Computed values

| Formula | Space group | Functional | Remark | Cell volume per atom [Å3/atom] |
|---|---|---|---|---|
| Se2I | C2/m | rev-vdW-DF2 | - | 31 |
| Hg7Cu | Cmmm | DFT-PBEsol | - | 21 |
| Sc4ZrFe5 | P4/mmm | r²SCAN+rVV10 | doubtful: the cell's symmetry or starting geometry may have kept it from a lower structure | 17 |
| CeIn2 | Cmmm | DFT-r2SCAN | - | 27 |